First-principles data

[DFT-r2SCAN] S diffusion along the coincidence interface of Cu(111) with Al-terminated α-Al2O3(0001), matched at 13:4 surface cells, rotated by 13.9°, Al2O3 strained by -4.2% and -4.2% (remark: this method missed its lab check; an idealized interface; the cell's two interfaces act on each other across the thin layer): energy of S in the substitutional position above its ground-state configuration there = 0.18 eV